DFT results

r²SCAN+rVV10 predicts that polar orthorhombic (Pca21) ZrO2 ((001) film at -2% biaxial strain, uniform polarization reversal with oxygen crossing the cation planes, through Pbcm) (remark: not checked against measurements) has a switching barrier of 123.2 meV per formula unit and a spontaneous polarization (half the charge switched along c) of 64.4 μC/cm². HSE06 on r²SCAN+rVV10 geometries gives HfO2, polar orthorhombic phase (Pca21) ((001) film, ε_biax = -1%, homogeneous ferroelectric switching, layer-swapping path (polar to spacer, spacer to polar)) (remark: not checked against measurements) a switching barrier of 82.4 meV per formula unit. DFT (PBEsol) gives ZrO2 (polar orthorhombic, No. 29) doped with Nb on 12.5% of cation sites and N on 6.25% of anion sites (cell relaxed to zero stress, single Zr28Nb4O60N4 SQS, lowest-energy polarization inversion path found with no imposed uniformity, 32 f.u.) (remark: not checked against measurements) a switching barrier of 37.9 meV per formula unit. HSE06 on r²SCAN+rVV10 geometries predicts that polar orthorhombic (Pca21) ZrO2 with La on 6.25% of the cation sites, Ti on 3.12% of the cation sites and compensating vacancies on 1.56% of the O sites (stress-free, one quasi-random Zr29La2TiO63 cell, uniform polarization reversal with oxygen crossing the cation planes, through Pbcm) (remark: not checked against measurements) has a switching barrier of 148.4 meV per formula unit.